Calculated properties

- La18OTe35 (space group Pm), (001)-oriented surface: RPBE RPBE molecular adsorption energy of NH3 -0.76 eV